Computed values

Q: What does DFT-HSE06 give for the point defect Co(In) in bixbyite indium sesquioxide (charge +1, spin 1/2, on the In site with 6 O at a mean 2.18 Å, about S6 symmetry, nucleus: In with 6 O at 2.14 to 2.23 Å, 6.35 Å from the atom with the most spin, mean of 6 alike)?
A: The quadrupole coupling eQVzz/h of ¹¹⁵In is -104 MHz, the field-gradient asymmetry η is 0.80 and the net spin on the atom (in its Voronoi cell) is 0.000 electrons.

Task: estimate the r2SCAN on HSE06 geometries result for the Zn(Ga)-N(O) associate in InGaZnO4 (indium gallium zinc oxide) (P2/m) (Ga and Zn ordered in rows, charge +3, spin 1/2, on the O site with 1 Ga and 3 In at a mean 2.15 Å, about C1 symmetry, nucleus: In with 5 O at 2.05 to 2.27 Å and 1 N at 2.28 Å, 2.28 Å from the atom with the most spin).
Answer: quadrupole coupling eQVzz/h of ¹¹⁵In 142 MHz and net spin on the atom (in its Voronoi cell) 0.009 electrons